First-principles data

TPSS gives As4Bi3Pt4Sb (R3, #146) an optical reflectivity at a wavelength of 589 nm of 59.01 %, an optical constant n at 589 nm of 4.383, an imaginary refractive index (589 nm) of 3.715, an optical constant n at 193 nm of 1.294 and an imaginary refractive index (193 nm) of 2.304.
M06-2X gives Ag2CdS2SeSnTe (Cm, #8) an optical reflectivity at a wavelength of 589 nm of 16.45 %, an optical constant n at 589 nm of 2.365, an imaginary refractive index (589 nm) of 0.000, an optical constant n at 193 nm of 2.778 and an imaginary refractive index (193 nm) of 0.888.
DFT-PBEsol gives AlLu2NY (P4/mmm, #123) an optical reflectivity at a wavelength of 589 nm of 56.87 %, an optical constant n at 589 nm of 4.200, an imaginary refractive index (589 nm) of 3.451, an optical constant n at 193 nm of 1.230 and an imaginary refractive index (193 nm) of 1.633.
DFT (r2SCAN) gives In substituting for Si (6-fold site) in BaSi4O9 (P-6c2) (1 in 8) an optical reflectivity at a wavelength of 589 nm of 4.229 %, an optical constant n at 589 nm of 1.513, an imaginary refractive index (589 nm) of 0.065, an optical constant n at 193 nm of 1.892 and an imaginary refractive index (193 nm) of 0.050.
DFT (r2SCAN) predicts that PdCo2AuIn6 (Pm) has an optical reflectivity at a wavelength of 589 nm of 56.05 %, an optical constant n at 589 nm of 3.833, an imaginary refractive index (589 nm) of 3.395, an optical constant n at 193 nm of 1.021 and an imaginary refractive index (193 nm) of 2.047.
DFT (r2SCAN) predicts that Cd substituting for Si (site 2 of 2) in O2Si (Ibam, #72) (with 16.7% cadmium) has an optical reflectivity at a wavelength of 589 nm of 7.517 %, an optical constant n at 589 nm of 1.595, an imaginary refractive index (589 nm) of 0.406, an optical constant n at 193 nm of 1.613 and an imaginary refractive index (193 nm) of 0.209.
DFT (r2SCAN) gives Hf2Ti2P5 (C2/m) an optical reflectivity at a wavelength of 589 nm of 45.22 %, an optical constant n at 589 nm of 3.165, an imaginary refractive index (589 nm) of 2.401, an optical constant n at 193 nm of 1.702 and an imaginary refractive index (193 nm) of 2.125.
BEEF-vdW predicts that Au4InSr (F-43m, #216) has an optical reflectivity at a wavelength of 589 nm of 63.77 %, an optical constant n at 589 nm of 1.832, an imaginary refractive index (589 nm) of 3.494, an optical constant n at 193 nm of 1.382 and an imaginary refractive index (193 nm) of 1.543.
DFT-PBEsol gives HfIn2Ir2PdTi2Zn (Amm2, #38) an optical reflectivity at a wavelength of 589 nm of 54.19 %, an optical constant n at 589 nm of 3.408, an imaginary refractive index (589 nm) of 3.214, an optical constant n at 193 nm of 1.290 and an imaginary refractive index (193 nm) of 2.159.
DFT-PBEsol predicts that Si2PN (P2/m) has an optical reflectivity at a wavelength of 589 nm of 35.47 %, an optical constant n at 589 nm of 3.744, an imaginary refractive index (589 nm) of 0.838, an optical constant n at 193 nm of 1.997 and an imaginary refractive index (193 nm) of 2.293.
DFT-PBEsol gives Ba2GeMg6Si2 (Amm2, #38) an optical reflectivity at a wavelength of 589 nm of 55.95 %, an optical constant n at 589 nm of 3.689, an imaginary refractive index (589 nm) of 3.393, an optical constant n at 193 nm of 0.578 and an imaginary refractive index (193 nm) of 1.623.
DFT-PBEsol gives Ag3Al2CoTi2 (C222, #21) an optical reflectivity at a wavelength of 589 nm of 52.23 %, an optical constant n at 589 nm of 3.136, an imaginary refractive index (589 nm) of 3.025, an optical constant n at 193 nm of 1.332 and an imaginary refractive index (193 nm) of 2.198.
BEEF-vdW predicts that CuLuO3 (R-3c, #167) has an optical reflectivity at a wavelength of 589 nm of 41.80 %, an optical constant n at 589 nm of 1.872, an imaginary refractive index (589 nm) of 2.149, an optical constant n at 193 nm of 2.457 and an imaginary refractive index (193 nm) of 0.544.
DFT-PBEsol gives V4Se3S (Pm) an optical reflectivity at a wavelength of 589 nm of 53.01 %, an optical constant n at 589 nm of 3.348, an optical constant n at 193 nm of 1.940 and an imaginary refractive index (193 nm) of 2.450.
DFT (r2SCAN) predicts that Au2Pd2W (Cm, #8) has an optical reflectivity at a wavelength of 589 nm of 58.38 %, an optical constant n at 589 nm of 4.744, an imaginary refractive index (589 nm) of 3.549, an optical constant n at 193 nm of 1.306 and an imaginary refractive index (193 nm) of 1.874.
DFT-PBEsol predicts that Cs2AgCuBr3Cl3 (Fmm2) has an optical reflectivity at a wavelength of 589 nm of 14.24 %, an optical constant n at 589 nm of 1.410, an imaginary refractive index (589 nm) of 0.877, an optical constant n at 193 nm of 2.194 and an imaginary refractive index (193 nm) of 0.595.
DFT (r2SCAN) predicts that AlCu4GaY (I-4m2, #119) has an optical reflectivity at a wavelength of 589 nm of 52.99 %, an optical constant n at 193 nm of 1.067 and an imaginary refractive index (193 nm) of 1.993.
vdW-DF2 gives ordered Sr0.5Ca0.5CuCl4 (I422, #97) an optical reflectivity at a wavelength of 589 nm of 12.97 %, an optical constant n at 589 nm of 1.985, an imaginary refractive index (589 nm) of 0.461, an optical constant n at 193 nm of 2.436 and an imaginary refractive index (193 nm) of 0.805.
DFT-PBEsol gives IrPb2Sn2 (Pnc2, #30) an optical reflectivity at a wavelength of 589 nm of 62.97 %, an optical constant n at 193 nm of 0.742 and an imaginary refractive index (193 nm) of 2.281.
MVS gives Ta3NbSeS11 (Pm) an optical reflectivity at a wavelength of 589 nm of 36.32 %, an optical constant n at 589 nm of 3.880, an imaginary refractive index (589 nm) of 0.747, an optical constant n at 193 nm of 2.058 and an imaginary refractive index (193 nm) of 2.180.
DFT (r2SCAN) predicts that ordered Ag2Te0.5Se0.5S2 (Cm, #8) has an optical reflectivity at a wavelength of 589 nm of 34.83 %, an optical constant n at 589 nm of 2.812, an imaginary refractive index (589 nm) of 1.652, an optical constant n at 193 nm of 1.377 and an imaginary refractive index (193 nm) of 1.683.
DFT (LDA) gives Al5Zn (P2/m, #10) an optical reflectivity at a wavelength of 589 nm of 89.92 %, an optical constant n at 589 nm of 1.435, an imaginary refractive index (589 nm) of 7.140, an optical constant n at 193 nm of 0.118 and an imaginary refractive index (193 nm) of 2.249.
DFT-PBEsol predicts that ZnSe (P42/mnm) (remark: doubtful: the k-mesh, or the interpolation on it, may be too coarse) has an optical reflectivity at a wavelength of 589 nm of 23.30 %, an optical constant n at 589 nm of 2.844 and an imaginary refractive index (589 nm) of 0.235. In the lab, ZnSe (F-43m) shows a refractive index of 2.4 (at 2500 nm).
SOGGA gives Ag5Rh4 (I4/mmm, #139) an optical reflectivity at a wavelength of 589 nm of 68.64 %, an optical constant n at 589 nm of 2.525, an imaginary refractive index (589 nm) of 4.447, an optical constant n at 193 nm of 0.931 and an imaginary refractive index (193 nm) of 1.452.
rev-vdW-DF2 predicts that vanadium substituting for Zr in Se4TeZr (P2/m, #10) (substituted fraction x = 1/4) has an optical reflectivity at a wavelength of 589 nm of 48.06 %, an optical constant n at 589 nm of 4.225, an imaginary refractive index (589 nm) of 2.288, an optical constant n at 193 nm of 1.217 and an imaginary refractive index (193 nm) of 1.563.
DFT (r2SCAN) gives Nb3Pt2Ta2Ti (C2, #5) an optical reflectivity at a wavelength of 589 nm of 64.66 %, an optical constant n at 589 nm of 3.994, an imaginary refractive index (589 nm) of 4.503, an optical constant n at 193 nm of 1.783 and an imaginary refractive index (193 nm) of 2.606.
DFT-PBEsol predicts that IrO3Sr (P63mc, #186) has an optical reflectivity at a wavelength of 589 nm of 13.24 %, an optical constant n at 589 nm of 2.143, an imaginary refractive index (589 nm) of 0.039, an optical constant n at 193 nm of 1.841 and an imaginary refractive index (193 nm) of 1.468.
DFT (r2SCAN) gives SrCu2O3 (Pmmn) an optical reflectivity at a wavelength of 589 nm of 8.314 %, an optical constant n at 589 nm of 1.524, an imaginary refractive index (589 nm) of 0.527, an optical constant n at 193 nm of 1.554 and an imaginary refractive index (193 nm) of 1.076.
DFT-PBEsol gives ordered Zr2.5Ti0.5O4 (Cmmm, #65) an optical reflectivity at a wavelength of 589 nm of 66.76 %, an optical constant n at 589 nm of 1.962, an imaginary refractive index (589 nm) of 3.852, an optical constant n at 193 nm of 2.246 and an imaginary refractive index (193 nm) of 0.645.
v2-sregTM gives In5CP2N2 (C2/m) an optical reflectivity at a wavelength of 589 nm of 34.40 %, an optical constant n at 589 nm of 3.483, an imaginary refractive index (589 nm) of 1.068, an optical constant n at 193 nm of 1.378 and an imaginary refractive index (193 nm) of 1.856.
SOGGA predicts that AuInMgZr (F-43m, #216) has an optical reflectivity at a wavelength of 589 nm of 46.12 %, an optical constant n at 589 nm of 3.384, an imaginary refractive index (589 nm) of 2.429, an optical constant n at 193 nm of 1.126 and an imaginary refractive index (193 nm) of 2.491.
mBEEF gives WTiSiGe3 (C2) an optical reflectivity at a wavelength of 589 nm of 55.12 %, an optical constant n at 589 nm of 4.331, an imaginary refractive index (589 nm) of 3.192, an optical constant n at 193 nm of 1.747 and an imaginary refractive index (193 nm) of 3.521.